At the r2SCAN+rVV10 level, Fe substituting for Mo in WMoSSe3 in Pmn21 (1 in 4) (remark: doubtful: it includes the strain energy of another functional's geometry) shows a substitution energy of 2.73 eV.
At the LDA level, W_Mo (site 2 of 2) in molybdenum mononitride in P63/mmc, #194 (substituted fraction x = 1/16) shows a substitution energy of 0.51 eV.
According to PBE, cobalt distannide in I4/mcm, #140 has an a-axis length of 6.377 Å and a unit cell dimension c of 5.485 Å. Experiment gives CoSn2 (I4/mcm) a = 6.36 Å (tI12).
At the PBEsol level, a neutral N vacancy in Li3N in P6/mmm (32-atom cell, N-rich) shows a ΔE_f of 2.74 eV.